Computed values

* amorphous InGaZnO_x (In/Ga/Zn molar ratio 1/4/1), O atom (neighbours Ga at 1.98 Å (which has 6 O), Ga at 1.99 Å (4 O), In at 2.12 Å (4 O), In at 2.20 Å (5 O); 2.56 Å from the defect) at an O vacancy holding one H (charge 0; as H on metal; the missing O was bonded to 1 In and 2 Ga; nearest metals Ga at 1.7 Å, Ga at 2.1 Å, In at 3.0 Å, Ga at 3.2 Å and Ga at 3.3 Å): LAK on r2SCAN geometries (remark: a learned potential made the glass; it may ionize in a larger cell; this form is never the stable one in HSE06) s-channel spin population in the atom's projector augmented-wave sphere 0.011 electrons, l = 1 projected spin population in the atom's PAW augmentation sphere 0.069 electrons
* Mo diffusion along the (11-24)[1-100] symmetric tilt grain boundary in hcp Ru: PBEsol (remark: the same calculation in r2SCAN missed its lab check) diffusion barrier of the Mo_RuV_Ru pair along [1-100] 2.18 eV, diffusion barrier of the Mo_RuV_Ru pair along [22-4-3] 2.04 eV, Mo interstitial/interstitialcy migration energy, [1-100] direction 2.19 eV, Mo interstitial/interstitialcy migration energy, [22-4-3] direction 1.70 eV